First-principles data

AsLiSiZr (#129)
functional: DFT (PBEsol)
formation energy per atom: -0.86 eV atom⁻¹

CoMnP (#62)
functional: PW91
remark: doubtful: it includes the strain energy of another functional's geometry
formation energy per atom: -0.60 eV atom⁻¹